When Ba₂SrIn₂As₄ (C2/m, #12) is calculated with PET-OMAD-S (machine-learned potential), the shear modulus (Hill average) is 20.01 GPa, the Young's modulus (Hill average) is 51.01 GPa, the Poisson's ratio (Hill average) is 0.275, the longitudinal speed of sound in a polycrystal is 3.384 km/s, the transverse speed of sound in a polycrystal is 1.886 km/s and the elastic Debye temperature is 202.9 K.
We ran RS-DDH on a neutral nitrogen self-interstitial (Nᵢ) in CaB₂N₄H₁₆ (C2/m, #12) (69-atom cell) and found that its calculated widest gap near the Fermi level is 4.550 eV, its calculated gap between filled and empty levels is 3.725 eV, its net spin moment of the cell is 1 μB and its largest spin moment on one atom is 0.096 μB.
We ran r²SCAN on the (010) surface of LiP (P21/c) (12.3 Å film) and found that its surface energy is 0.79 J/m2.
When CdSO4 (Cmcm) is calculated with EV93, the calculated widest gap near the Fermi level is 3.690 eV and the calculated gap between filled and empty levels is 3.690 eV.
When CaZn₂Bi₂(10-11) surface (P-3m1, #164) (3.5 Å film) is calculated with r²SCAN+SOC, the surface energy is 0.37 J/m2.
We ran EAM (force field) on Co₂Pd₇Ni₅ (P3m1, #156) and found that its bulk modulus is 158 GPa.
When bismuth on the selenium site (Bi_Se) (site 1 of 2) in epsilon-InSe (1 in 16) is calculated with r²SCAN+D3(BJ), the substitution energy is 2.27 eV.
When the (10-10) surface of TiNb2Mo4Al (R-3m) (6.5 Å film) is calculated with r²SCAN, the surface energy is 2.68 J/m2.
We ran optB88-vdW on a neutral magnesium antisite on the iron site (Mg_Fe) in Mg₂FeGa₃ (P6₃/mmc, #194) (36-atom cell) and found that its density of states within about 0.4 eV of the Fermi level is 0.528 states/eV per atom, its spin polarisation near the Fermi level is -32.22 %, its net spin moment of the cell is 6.17 μB and its largest spin moment on one atom is 1.428 μB.
We ran HSE06 on Hg₂Zn₄S₃Se₃ (P3m1, #156) and found that its calculated widest gap near the Fermi level is 1.502 eV and its calculated gap between filled and empty levels is 1.502 eV.
We ran r²SCAN on a neutral aluminum monovacancy (V_Al) (next to 2 As and 2 Sb) in Ga₃Al₃As₂Sb₄ (Pmm2, #25) (24-atom cell) and found that its mean outward shift of the defect site's first shell of neighbours is -0.272 Å and its largest shift of a host atom is 0.468 Å.
We ran r²SCAN on the (10-10) surface of HfTiGe (P-62m) (6.1 Å film) and found that its surface energy is 2.41 J/m2.
When Si substituting for Zn in wurtzite ZnSe (P63mc) (1 in 18) is calculated with HSE06, the calculated widest gap near the Fermi level is 1.169 eV and the calculated gap between filled and empty levels is 1.169 eV. In the lab, undoped ZnSe (wurtzite, P63mc) shows a band gap of 2.83 eV (300 K, direct).
When the (0001) surface of Ir2Rh (P-3m1) (13.2 Å film) is calculated with HSE06, the calculated band gap is 0.00 eV.
We ran PET-OMat-S+D3(BJ) (machine-learned potential) on Li4SSe (P4/mmm) (remark: without LO-TO splitting) and found that its top optical phonon is 501 cm-1.
We ran r²SCAN on a neutral O interstitial in La2CdZnAs2O2 (P-4m2) (32-atom cell) and found that its largest shift of a host atom is 0.540 Å.